DFT results

Formula  Case  Method  Deformation energy of the sheet [eV]
isolated V atom on substrate-free 1H-WS₂ single layer with two side-by-side through-thickness S divacancies  at the transition state for passing through  r²SCAN+rVV10  3.66